Relaxed structures from a DFT study of P substituting for Si at the (101) twin boundary in C54 TiSi2

They can include metastable forms and reference structures, such as a clean host or a free molecule. Learned potentials proposed many of the starting structures, and made any amorphous part.

A periodic cell (PSi111Ti56), relaxed in r2SCAN with the first 20 atoms held:
168
Lattice="8.228 4.885 0 -8.228 4.885 0 0 0 28.9399" pbc="T T T"
Si 2.457 2.661 0
Ti -3.067 2.868 0
Si -0.41 2.869 0
Si -6.571 5.103 0
Si 1.657 5.103 0
Si -3.704 5.312 0
Ti -1.047 5.31 0
Si 4.524 5.312 0
Ti 7.181 5.31 0
Si 2.457 7.546 0
Ti -3.067 7.753 0
Si -0.41 7.754 0
Ti 1.037 1.695 1.979
Ti -5.151 4.137 1.979
Ti 3.077 4.137 1.979
Ti 1.037 6.58 1.979
Ti 1.037 1.695 26.961
Ti -5.151 4.137 26.961
Ti 3.077 4.137 26.961
Ti 1.037 6.58 26.961
Si 0.29 4.135 2.038
Si -4.403 6.577 2.039
Si 3.824 6.577 2.038
Si 0.29 9.02 2.038
Si -1.759 1.705 2.068
Si -2.354 4.148 2.068
Si 5.873 4.148 2.068
Si -1.759 6.59 2.068
Si -0.305 0.54 4.129
Si -3.809 2.983 4.129
Ti -1.03 2.981 4.131
Si 1.76 2.953 4.095
Si 4.419 2.983 4.129
Si -5.874 5.396 4.095
Ti -3.084 5.423 4.131
Si -0.306 5.425 4.129
Si 2.354 5.395 4.095
Ti 5.144 5.423 4.131
Si 1.761 7.838 4.095
Ti -1.03 7.866 4.131
Si -2.361 1.82 6.205
Si 0.311 1.802 6.196
Si -4.425 4.245 6.197
Ti 1.028 4.243 6.175
Si 3.804 4.245 6.198
Si -1.753 4.263 6.205
Si 6.474 4.263 6.206
Ti -5.141 6.686 6.175
Si -2.361 6.705 6.206
Si 0.311 6.687 6.196
Ti 3.087 6.686 6.175
Ti 1.027 9.128 6.175
Ti -1.027 0.647 8.291
Ti -3.086 3.089 8.292
Si -0.309 3.087 8.266
Si 2.36 3.071 8.262
Ti 5.143 3.089 8.292
Si -6.474 5.511 8.26
Si -3.803 5.529 8.267
Ti -1.028 5.532 8.292
Si 1.753 5.513 8.261
Si 4.424 5.529 8.269
Si -0.312 7.971 8.266
Si 2.362 7.953 8.26
Ti 1.024 1.907 10.336
Ti -5.143 4.35 10.334
Si 0.304 4.349 10.334
Ti 3.088 4.355 10.335
Si -4.418 6.792 10.335
Ti 1.029 6.792 10.341
Si 3.809 6.793 10.338
Si 0.311 9.228 10.325
Si -1.766 1.944 10.368
Si -2.354 4.382 10.367
Si 5.877 4.382 10.371
Si -1.756 6.824 10.373
Si -0.289 0.745 12.396
Si -3.827 3.199 12.428
Si 1.79 3.207 12.36
Si 4.406 3.195 12.43
Si -5.864 5.628 12.38
Si -0.296 5.632 12.434
Si 2.355 5.638 12.4
Si 1.759 8.075 12.407
Ti -1.026 3.18 12.499
Ti -3.075 5.637 12.477
Ti 5.151 5.637 12.479
Ti -1.036 8.08 12.495
P 0.379 2.018 14.47
Ti 3.014 2.026 14.47
Si -2.49 2.219 14.47
Ti 1.029 4.413 14.47
Ti -7.193 4.507 14.469
Si -4.517 4.475 14.47
Si 3.7 4.462 14.47
Si -1.694 4.657 14.47
Si 6.522 4.652 14.47
Si 0.415 6.899 14.47
Ti 3.068 6.912 14.47
Si -2.473 7.102 14.47
Ti -1.025 3.181 16.44
Ti -1.036 8.081 16.445
Si -0.29 0.745 16.543
Si -3.826 3.198 16.511
Si 4.407 3.195 16.509
Ti -3.076 5.637 16.462
Si -0.297 5.632 16.506
Si 2.357 5.639 16.54
Ti 5.151 5.638 16.461
Si 1.758 8.075 16.532
Si 1.789 3.208 16.58
Si -5.863 5.628 16.559
Si -1.766 1.944 18.571
Ti 1.024 1.907 18.604
Si 0.305 4.35 18.606
Ti -5.143 4.35 18.606
Si -2.354 4.382 18.572
Ti 3.088 4.356 18.605
Si 5.877 4.381 18.568
Si -4.419 6.792 18.605
Si -1.756 6.824 18.566
Ti 1.029 6.792 18.599
Si 3.808 6.793 18.601
Si 0.312 9.229 18.614
Ti -1.028 0.647 20.649
Ti -3.086 3.089 20.648
Ti 5.143 3.089 20.648
Ti -1.028 5.531 20.648
Si -0.309 3.086 20.673
Si 2.361 3.071 20.678
Si -6.475 5.512 20.68
Si -3.803 5.529 20.673
Si 1.752 5.514 20.679
Si 4.424 5.529 20.671
Si -0.312 7.97 20.674
Si 2.362 7.953 20.68
Si -2.361 1.82 22.734
Si 0.311 1.803 22.744
Si -4.425 4.245 22.743
Si 3.804 4.246 22.742
Si -1.752 4.263 22.735
Si 6.475 4.262 22.734
Si -2.362 6.705 22.734
Si 0.312 6.687 22.744
Ti 1.028 4.244 22.765
Ti -5.142 6.687 22.765
Ti 3.086 6.686 22.765
Ti 1.027 9.128 22.765
Si -0.306 0.54 24.811
Si -3.808 2.983 24.811
Ti -1.03 2.98 24.809
Si 1.76 2.954 24.845
Si 4.42 2.983 24.811
Si -5.874 5.396 24.845
Ti -3.084 5.423 24.809
Si -0.306 5.425 24.811
Si 2.354 5.396 24.846
Ti 5.144 5.423 24.809
Si 1.76 7.839 24.846
Ti -1.03 7.865 24.809
Si -1.758 1.705 26.872
Si -2.356 4.148 26.872
Si 0.29 4.135 26.902
Si 5.872 4.148 26.872
Si -4.404 6.578 26.902
Si -1.758 6.59 26.872
Si 3.824 6.577 26.902
Si 0.29 9.02 26.902

A periodic cell (PSi111Ti56), relaxed in r2SCAN with the first 20 atoms held:
168
Lattice="8.228 4.885 0 -8.228 4.885 0 0 0 28.9399" pbc="T T T"
Si 2.457 2.661 0
Ti -3.067 2.868 0
Si -0.41 2.869 0
Si -6.571 5.103 0
Si 1.657 5.103 0
Si -3.704 5.312 0
Ti -1.047 5.31 0
Si 4.524 5.312 0
Ti 7.181 5.31 0
Si 2.457 7.546 0
Ti -3.067 7.753 0
Si -0.41 7.754 0
Ti 1.037 1.695 1.979
Ti -5.151 4.137 1.979
Ti 3.077 4.137 1.979
Ti 1.037 6.58 1.979
Ti 1.037 1.695 26.961
Ti -5.151 4.137 26.961
Ti 3.077 4.137 26.961
Ti 1.037 6.58 26.961
Si 0.29 4.135 2.038
Si -4.404 6.577 2.038
Si 3.824 6.577 2.038
Si 0.29 9.02 2.038
Si -1.759 1.705 2.067
Si -2.354 4.148 2.067
Si 5.873 4.148 2.067
Si -1.759 6.59 2.067
Si -0.305 0.54 4.128
Si -3.808 2.983 4.128
Ti -1.029 2.981 4.13
Si 1.76 2.953 4.094
Si 4.42 2.983 4.128
Si -5.874 5.395 4.094
Ti -3.084 5.423 4.13
Si -0.305 5.425 4.128
Si 2.354 5.395 4.094
Ti 5.144 5.423 4.13
Si 1.761 7.838 4.094
Ti -1.029 7.866 4.13
Si -2.361 1.821 6.204
Si 0.311 1.802 6.196
Si -4.425 4.245 6.195
Ti 1.027 4.243 6.173
Si 3.803 4.245 6.196
Si -1.753 4.263 6.204
Si 6.476 4.264 6.204
Ti -5.141 6.686 6.173
Si -2.36 6.706 6.203
Si 0.311 6.688 6.196
Ti 3.087 6.686 6.173
Ti 1.028 9.128 6.174
Ti -1.027 0.645 8.291
Ti -3.085 3.089 8.29
Si -0.311 3.086 8.265
Si 2.36 3.068 8.257
Ti 5.143 3.089 8.288
Si -6.476 5.511 8.261
Si -3.801 5.529 8.263
Ti -1.026 5.532 8.289
Si 1.754 5.512 8.258
Si 4.426 5.53 8.266
Si -0.309 7.971 8.267
Si 2.364 7.955 8.26
Ti 1.028 1.907 10.339
Si 0.308 4.349 10.331
Ti -5.145 4.353 10.335
Ti 3.081 4.353 10.329
Si -4.427 6.793 10.32
Ti 1.035 6.795 10.334
Si 3.811 6.793 10.335
Si 0.307 9.231 10.335
Si -1.76 1.938 10.368
Si -2.352 4.384 10.366
Si 5.873 4.381 10.367
Si -1.753 6.826 10.37
Si -0.287 0.744 12.425
Si -3.824 3.201 12.422
Si 1.756 3.186 12.403
Si 4.366 3.222 12.38
Si -5.868 5.63 12.407
Si -0.257 5.632 12.409
Si 2.363 5.63 12.401
Si 1.756 8.072 12.4
Ti -1.036 3.197 12.478
Ti 5.159 5.638 12.482
Ti -3.066 5.656 12.479
Ti -1.065 8.06 12.515
Si 0.417 2.017 14.47
Ti 3.122 2.025 14.47
Si -2.459 2.232 14.47
Ti -7.191 4.458 14.47
Si -4.515 4.455 14.47
Ti 1.043 4.466 14.47
Si 3.721 4.468 14.47
Si -1.658 4.65 14.47
Si 6.559 4.695 14.47
Si 0.428 6.901 14.47
Ti 3.076 6.91 14.47
P -2.45 7.003 14.47
Ti -1.065 8.06 16.424
Si -0.288 0.743 16.514
Si -3.823 3.201 16.517
Ti -1.035 3.197 16.462
Si 1.755 3.186 16.537
Si -5.867 5.63 16.532
Si -0.257 5.631 16.53
Si 2.364 5.63 16.538
Ti 5.158 5.638 16.458
Ti -3.066 5.656 16.461
Si 1.755 8.072 16.54
Si 4.367 3.221 16.559
Si -1.76 1.937 18.571
Ti 1.028 1.907 18.6
Si 0.308 4.349 18.608
Ti -5.146 4.353 18.604
Si -2.352 4.384 18.573
Ti 3.081 4.354 18.61
Si 5.873 4.38 18.572
Si -4.427 6.793 18.62
Si -1.753 6.825 18.569
Ti 1.035 6.795 18.606
Si 3.811 6.793 18.605
Si 0.308 9.231 18.604
Ti -1.028 0.645 20.648
Ti -3.085 3.089 20.649
Si -0.311 3.086 20.674
Si 2.36 3.069 20.683
Ti 5.143 3.088 20.652
Si -6.477 5.512 20.679
Si -3.801 5.529 20.676
Ti -1.027 5.532 20.651
Si 1.754 5.512 20.681
Si 4.426 5.529 20.673
Si -0.309 7.971 20.673
Si 2.364 7.955 20.679
Si -2.362 1.821 22.736
Si 0.311 1.803 22.744
Si -4.425 4.245 22.744
Si 3.803 4.246 22.744
Si -1.752 4.263 22.736
Si 6.476 4.263 22.735
Si -2.361 6.705 22.736
Si 0.311 6.688 22.744
Ti 1.027 4.244 22.767
Ti -5.142 6.686 22.766
Ti 3.087 6.687 22.767
Ti 1.028 9.129 22.766
Si -0.306 0.54 24.812
Si -3.808 2.983 24.812
Ti -1.03 2.98 24.81
Si 1.76 2.954 24.846
Si 4.42 2.983 24.811
Si -5.874 5.396 24.846
Ti -3.084 5.423 24.81
Si -0.306 5.425 24.812
Si 2.354 5.396 24.846
Ti 5.144 5.423 24.809
Si 1.761 7.839 24.846
Ti -1.029 7.865 24.81
Si -1.758 1.705 26.872
Si -2.356 4.148 26.872
Si 0.29 4.135 26.902
Si 5.872 4.148 26.872
Si -4.404 6.577 26.902
Si -1.758 6.59 26.872
Si 3.824 6.577 26.902
Si 0.29 9.02 26.902

A periodic cell (PSi111Ti56), relaxed in r2SCAN with the first 20 atoms held:
168
Lattice="8.228 4.885 0 -8.228 4.885 0 0 0 28.9399" pbc="T T T"
Si 2.457 2.661 0
Ti -3.067 2.868 0
Si -0.41 2.869 0
Si -6.571 5.103 0
Si 1.657 5.103 0
Si -3.704 5.312 0
Ti -1.047 5.31 0
Si 4.524 5.312 0
Ti 7.181 5.31 0
Si 2.457 7.546 0
Ti -3.067 7.753 0
Si -0.41 7.754 0
Ti 1.037 1.695 1.979
Ti -5.151 4.137 1.979
Ti 3.077 4.137 1.979
Ti 1.037 6.58 1.979
Ti 1.037 1.695 26.961
Ti -5.151 4.137 26.961
Ti 3.077 4.137 26.961
Ti 1.037 6.58 26.961
Si 0.289 4.135 2.039
Si -4.403 6.577 2.039
Si 3.825 6.578 2.039
Si 0.289 9.02 2.039
Si -1.759 1.705 2.068
Si -2.355 4.148 2.068
Si 5.873 4.148 2.068
Si -1.759 6.591 2.068
Si -0.305 0.542 4.13
Si -3.81 2.984 4.13
Ti -1.031 2.982 4.132
Si 1.759 2.956 4.096
Si 4.418 2.984 4.13
Si -5.874 5.398 4.096
Ti -3.084 5.424 4.132
Si -0.305 5.426 4.129
Si 2.354 5.399 4.096
Ti 5.144 5.425 4.131
Si 1.76 7.841 4.096
Ti -1.031 7.867 4.131
Si -2.364 1.822 6.207
Si 0.309 1.805 6.198
Si -4.427 4.248 6.197
Ti 1.027 4.246 6.177
Si 3.803 4.25 6.196
Si -1.752 4.263 6.207
Si 6.474 4.265 6.205
Ti -5.144 6.689 6.178
Si -2.36 6.706 6.205
Si 0.31 6.691 6.196
Ti 3.084 6.692 6.181
Ti 1.029 9.132 6.18
Ti -1.032 0.65 8.291
Ti -3.085 3.093 8.295
Si -0.312 3.088 8.268
Si 2.356 3.079 8.261
Ti 5.143 3.094 8.287
Si -6.479 5.521 8.269
Si -3.802 5.531 8.26
Ti -1.027 5.532 8.294
Si 1.75 5.521 8.262
Si 4.42 5.535 8.269
Si -0.31 7.973 8.263
Si 2.363 7.969 8.275
Si 0.299 4.347 10.335
Ti 3.078 4.359 10.338
Si -4.386 6.822 10.299
Ti 1.027 6.798 10.338
Si 3.808 6.807 10.337
Si 0.269 9.23 10.329
Si -1.764 1.944 10.369
Ti 1.044 1.897 10.361
Ti -5.16 4.39 10.378
Si -2.359 4.386 10.375
Si 5.871 4.386 10.369
Si -1.757 6.826 10.371
Si -0.307 0.757 12.431
Si -3.82 3.185 12.436
Si 1.757 3.213 12.392
Si 4.407 3.211 12.42
P -5.91 5.626 12.402
Si -0.294 5.642 12.431
Si 2.359 5.629 12.401
Si 1.761 8.045 12.407
Ti -1.034 3.194 12.481
Ti -3.122 5.64 12.475
Ti 5.144 5.638 12.485
Ti -1.033 8.084 12.483
Ti 3.055 1.988 14.422
Ti -7.161 4.483 14.444
Si 0.377 2.029 14.486
Si -2.456 2.224 14.468
Si -4.477 4.434 14.511
Si 3.705 4.45 14.467
Ti 1.043 4.465 14.466
Si -1.667 4.667 14.463
Si 6.563 4.662 14.467
Si 0.401 6.911 14.474
Ti 3.068 6.903 14.467
Si -2.457 7.096 14.459
Ti 5.149 5.63 16.449
Ti -1.041 8.076 16.448
Si -0.29 0.748 16.51
Si -3.818 3.186 16.526
Ti -1.036 3.192 16.454
Si 1.76 3.183 16.531
Si 4.409 3.186 16.497
Si -5.868 5.632 16.529
Ti -3.067 5.631 16.46
Si -0.287 5.637 16.508
Si 2.355 5.627 16.535
Si 1.757 8.074 16.531
Si -1.759 1.93 18.565
Ti 1.034 1.907 18.596
Ti -5.145 4.35 18.598
Si 0.308 4.347 18.599
Ti 3.084 4.346 18.596
Si -2.35 4.373 18.57
Si 5.874 4.373 18.563
Si -4.417 6.787 18.597
Si -1.757 6.816 18.566
Ti 1.032 6.793 18.598
Si 3.805 6.786 18.606
Si 0.306 9.232 18.599
Ti -1.028 0.642 20.645
Ti -3.085 3.084 20.647
Ti 5.143 3.085 20.645
Ti -1.026 5.528 20.647
Si -0.309 3.083 20.668
Si 2.363 3.068 20.675
Si -6.476 5.511 20.675
Si -3.802 5.525 20.668
Si 1.752 5.51 20.675
Si 4.427 5.524 20.668
Si -0.309 7.968 20.668
Si 2.363 7.953 20.675
Si -2.361 1.817 22.732
Si 0.312 1.801 22.74
Si -4.424 4.243 22.74
Si 3.804 4.243 22.74
Si -1.751 4.259 22.732
Si 6.477 4.259 22.732
Si -2.362 6.702 22.732
Si 0.312 6.686 22.741
Ti 1.029 4.242 22.762
Ti -5.141 6.684 22.762
Ti 3.087 6.684 22.762
Ti 1.029 9.127 22.762
Si -0.305 0.538 24.809
Si -3.808 2.981 24.81
Ti -1.029 2.979 24.808
Si 1.76 2.953 24.844
Si 4.42 2.981 24.809
Si -5.873 5.395 24.844
Ti -3.084 5.421 24.808
Si -0.305 5.424 24.809
Si 2.354 5.395 24.844
Ti 5.144 5.421 24.808
Si 1.76 7.838 24.844
Ti -1.029 7.864 24.808
Si -1.758 1.704 26.871
Si -2.356 4.147 26.871
Si 0.29 4.135 26.901
Si 5.872 4.147 26.871
Si -4.404 6.577 26.901
Si -1.758 6.589 26.871
Si 3.824 6.577 26.901
Si 0.29 9.02 26.901

A periodic cell (PSi111Ti56), relaxed in r2SCAN with the first 20 atoms held:
168
Lattice="8.228 4.885 0 -8.228 4.885 0 0 0 28.9399" pbc="T T T"
Si 2.457 2.661 0
Ti -3.067 2.868 0
Si -0.41 2.869 0
Si -6.571 5.103 0
Si 1.657 5.103 0
Si -3.704 5.312 0
Ti -1.047 5.31 0
Si 4.524 5.312 0
Ti 7.181 5.31 0
Si 2.457 7.546 0
Ti -3.067 7.753 0
Si -0.41 7.754 0
Ti 1.037 1.695 1.979
Ti -5.151 4.137 1.979
Ti 3.077 4.137 1.979
Ti 1.037 6.58 1.979
Ti 1.037 1.695 26.961
Ti -5.151 4.137 26.961
Ti 3.077 4.137 26.961
Ti 1.037 6.58 26.961
Si 0.291 4.135 2.038
Si -4.403 6.577 2.038
Si 3.825 6.577 2.038
Si 0.291 9.02 2.037
Si -1.759 1.705 2.067
Si -2.354 4.147 2.067
Si 5.874 4.147 2.067
Si -1.759 6.59 2.067
Si -0.304 0.54 4.127
Si -3.807 2.983 4.128
Ti -1.027 2.98 4.129
Si 1.763 2.954 4.095
Si 4.421 2.983 4.128
Si -5.873 5.396 4.095
Ti -3.083 5.424 4.13
Si -0.303 5.425 4.127
Si 2.356 5.396 4.095
Ti 5.146 5.423 4.13
Si 1.763 7.839 4.094
Ti -1.027 7.866 4.129
Si -2.357 1.819 6.202
Si 0.316 1.802 6.192
Si -4.422 4.245 6.195
Ti 1.031 4.245 6.175
Si 3.808 4.246 6.196
Si -1.75 4.262 6.2
Si 6.479 4.264 6.204
Ti -5.138 6.687 6.173
Si -2.356 6.706 6.203
Si 0.315 6.689 6.193
Ti 3.09 6.687 6.176
Ti 1.032 9.129 6.174
Ti -1.02 0.645 8.292
Ti -3.08 3.088 8.288
Si -0.309 3.08 8.254
Si 2.367 3.073 8.261
Ti 5.144 3.091 8.287
Si -6.471 5.515 8.259
Si -3.798 5.53 8.263
Ti -1.015 5.527 8.28
Si 1.764 5.521 8.261
Si 4.428 5.53 8.269
Si -0.302 7.971 8.262
Si 2.369 7.958 8.261
Ti 1.038 1.908 10.336
Si 0.316 4.345 10.305
Ti -5.134 4.353 10.332
Si -2.35 4.379 10.347
Ti 3.091 4.352 10.337
Si -4.415 6.791 10.334
Si -1.782 6.843 10.318
Si 3.82 6.793 10.338
Si 0.318 9.23 10.335
Si -1.749 1.943 10.376
Si 5.88 4.39 10.363
Ti 1.023 6.784 10.358
Si -0.291 0.751 12.426
Si -3.805 3.204 12.429
Si 1.807 3.169 12.398
Si 4.42 3.187 12.434
Si -5.862 5.627 12.399
P -0.228 5.641 12.418
Si 2.39 5.629 12.399
Si 1.805 8.083 12.399
Ti -1.013 3.246 12.487
Ti -3.009 5.638 12.467
Ti 5.162 5.636 12.483
Ti -1.014 8.023 12.463
Ti 1.032 4.478 14.434
Si 0.406 2.026 14.465
Ti 3.073 2.02 14.473
Si -2.435 2.212 14.468
Ti -7.179 4.465 14.463
Si -4.502 4.47 14.475
Si 3.712 4.462 14.473
Si -1.714 4.65 14.521
Si 6.571 4.635 14.455
Si 0.416 6.913 14.494
Ti 3.075 6.91 14.467
Si -2.462 7.088 14.488
Si -0.295 0.749 16.503
Si -3.828 3.192 16.519
Ti -1.044 3.186 16.47
Si 1.745 3.19 16.53
Si 4.393 3.197 16.52
Si -5.88 5.631 16.541
Ti -3.097 5.637 16.493
Si -0.311 5.634 16.509
Si 2.352 5.627 16.533
Ti 5.149 5.635 16.454
Ti -1.047 8.079 16.464
Si 1.754 8.074 16.538
Si -1.767 1.93 18.576
Ti 1.021 1.911 18.601
Si 0.299 4.349 18.602
Ti -5.15 4.352 18.605
Si -2.359 4.373 18.581
Ti 3.073 4.354 18.602
Si 5.865 4.377 18.573
Si -4.432 6.795 18.609
Si -1.77 6.82 18.577
Ti 1.023 6.793 18.601
Si 3.799 6.791 18.604
Si 0.297 9.235 18.601
Ti -1.033 0.644 20.652
Ti -3.093 3.086 20.654
Si -0.317 3.085 20.672
Si 2.355 3.071 20.68
Ti 5.135 3.088 20.653
Si -6.482 5.513 20.678
Si -3.809 5.528 20.674
Ti -1.032 5.53 20.652
Si 1.746 5.514 20.678
Si 4.419 5.527 20.672
Si -0.316 7.971 20.671
Si 2.356 7.956 20.679
Si -2.366 1.819 22.737
Si 0.307 1.803 22.744
Si -4.43 4.246 22.745
Si 3.798 4.246 22.744
Si -1.756 4.261 22.737
Si 6.471 4.261 22.736
Si -2.366 6.704 22.736
Si 0.307 6.688 22.743
Ti 1.023 4.244 22.766
Ti -5.146 6.686 22.765
Ti 3.082 6.686 22.765
Ti 1.023 9.129 22.766
Si -0.308 0.54 24.812
Si -3.81 2.982 24.812
Ti -1.032 2.98 24.81
Si 1.758 2.954 24.846
Si 4.417 2.982 24.811
Si -5.877 5.397 24.846
Ti -3.087 5.422 24.811
Si -0.308 5.425 24.812
Si 2.351 5.397 24.846
Ti 5.141 5.422 24.811
Si 1.758 7.839 24.846
Ti -1.032 7.865 24.81
Si -1.759 1.705 26.872
Si -2.356 4.147 26.872
Si 0.29 4.135 26.902
Si 5.872 4.147 26.872
Si -4.405 6.577 26.902
Si -1.759 6.59 26.872
Si 3.823 6.578 26.903
Si 0.29 9.02 26.902

A slab (PSi111Ti56), relaxed in r2SCAN with the first 20 atoms held:
168
Lattice="8.228 4.885 0 -8.228 4.885 0 0 0 39.89" pbc="T T F"
Ti 1.039 1.684 16.907
Ti -5.15 4.126 16.907
Ti 3.078 4.126 16.907
Ti 1.039 6.569 16.907
Si 2.454 2.659 18.899
Ti -3.07 2.854 18.903
Si -0.406 2.855 18.904
Si -6.565 5.101 18.899
Si 1.663 5.101 18.899
Si -3.705 5.297 18.904
Ti -1.041 5.296 18.903
Si 4.523 5.297 18.904
Ti 7.187 5.296 18.903
Si 2.454 7.544 18.899
Ti -3.07 7.739 18.903
Si -0.406 7.74 18.904
Ti 1.041 1.681 20.889
Ti -5.151 4.123 20.889
Ti 3.077 4.123 20.889
Ti 1.041 6.566 20.889
Si 1.535 3.139 6.353
Si -3.587 3.261 6.38
Si -5.609 5.852 6.443
Si 1.377 8.614 6.446
Si -0.475 0.764 6.52
Ti -1.056 3.183 6.484
Si 4.45 3.211 6.491
Ti 5.183 5.648 6.527
Ti -3.049 5.659 6.498
Ti -1.137 8.082 6.506
Si -0.471 5.65 6.57
Si 2.788 6.592 6.588
Ti 3.065 4.389 8.393
Ti 1.035 1.869 8.507
Ti -5.154 4.319 8.468
Si -2.343 4.337 8.542
Si 0.346 4.342 8.482
Si -4.417 6.806 8.549
Ti 1.013 6.822 8.471
Si -1.75 1.907 8.562
Si 5.852 4.337 8.569
Si -1.794 6.781 8.569
Si 0.235 9.231 8.594
Si 3.916 6.777 8.693
Ti -1.031 0.628 10.636
Ti -3.078 3.066 10.629
Si -0.279 3.076 10.614
Si 2.376 3.11 10.574
Ti 5.145 3.06 10.64
Si -6.47 5.531 10.616
Si -3.818 5.504 10.628
Ti -1.031 5.507 10.622
Si 1.74 5.545 10.587
Si 2.354 7.979 10.613
Si 4.414 5.486 10.683
Si -0.309 7.946 10.651
Si -2.358 1.799 12.707
Si 0.309 1.799 12.692
Si -4.423 4.237 12.702
Si -1.74 4.242 12.701
Ti 1.035 4.24 12.694
Si 3.793 4.232 12.72
Si 6.478 4.237 12.706
Ti -5.142 6.684 12.692
Si -2.364 6.677 12.705
Si 0.315 6.677 12.7
Ti 3.081 6.678 12.7
Ti 1.028 9.123 12.704
Si -0.3 0.524 14.766
Si 1.759 2.946 14.787
Si -3.807 2.964 14.767
Ti -1.028 2.963 14.773
Si 4.422 2.961 14.772
Si -5.87 5.39 14.787
Ti -3.081 5.402 14.774
Si -0.303 5.407 14.766
Si 2.354 5.39 14.793
Ti 5.146 5.404 14.774
Ti -1.028 7.848 14.773
Si 1.76 7.831 14.791
Si -1.756 1.691 16.836
Si -2.355 4.133 16.836
Si 5.875 4.133 16.836
Si -1.757 6.575 16.836
Si 0.292 4.123 16.863
Si -4.404 6.565 16.864
Si 3.824 6.566 16.862
Si 0.292 9.009 16.862
Si 0.291 4.122 20.943
Si -4.402 6.563 20.944
Si 3.826 6.564 20.944
Si 0.292 9.006 20.943
Si -1.756 1.691 20.973
Si -2.355 4.133 20.974
Si 5.874 4.132 20.973
Si -1.756 6.575 20.973
Si -0.305 0.525 23.037
Si 1.761 2.938 23.003
Si -3.805 2.968 23.039
Ti -1.029 2.966 23.039
Si 4.423 2.967 23.036
Si -5.87 5.381 23.004
Ti -3.08 5.409 23.041
Si -0.305 5.411 23.038
Si 2.356 5.381 23.002
Ti 5.147 5.407 23.039
Si 1.761 7.824 23.004
Ti -1.03 7.85 23.039
Si -2.359 1.808 25.113
Si 0.312 1.787 25.105
Si -4.42 4.23 25.11
Ti 1.033 4.226 25.084
Si 3.804 4.226 25.104
Si -1.747 4.252 25.117
Si 6.48 4.251 25.118
Ti -5.142 6.669 25.085
Si -2.363 6.694 25.121
Si 0.31 6.672 25.107
Ti 3.086 6.67 25.082
Ti 1.031 9.113 25.085
Ti -1.033 0.634 27.21
Ti -3.075 3.072 27.205
Si -0.306 3.071 27.177
Si 2.368 3.05 27.172
Ti 5.148 3.079 27.217
Si -6.481 5.497 27.171
Si -3.805 5.516 27.186
Ti -1.026 5.522 27.211
Si 1.752 5.497 27.165
Si 4.44 5.51 27.162
Si 2.36 7.938 27.161
Si -0.312 7.961 27.185
Ti 1.021 1.88 29.249
Ti -5.15 4.325 29.239
Si 0.308 4.327 29.237
Ti 3.091 4.336 29.238
Ti 1.039 6.776 29.243
Si 3.81 6.757 29.199
Si -1.735 1.947 29.306
Si -2.348 4.382 29.282
Si 5.845 4.397 29.324
Si -4.412 6.774 29.272
Si -1.747 6.83 29.302
Si 0.293 9.211 29.263
Si -3.915 3.161 31.184
Si -0.293 0.72 31.344
Si 1.817 3.169 31.264
Si -5.881 5.608 31.282
Si -0.246 5.624 31.31
Si 2.381 5.597 31.31
Si 1.741 8.052 31.342
Si 4.454 3.197 31.376
Ti -3.065 5.592 31.423
Ti -0.98 3.177 31.453
Ti 5.18 5.668 31.499
Ti -1.057 8.035 31.457
Ti 2.981 2.021 33.338
Si -2.787 2.957 33.291
Ti 1.077 4.407 33.337
Si 3.667 4.448 33.388
Si -4.654 4.509 33.441
Ti -7.198 4.556 33.384
Ti 3.058 6.892 33.365
P 0.519 2.069 33.519
Si -1.405 4.967 33.452
Si 0.5 6.924 33.453
Si -2.736 7 33.58
Si -1.187 8.616 34.042
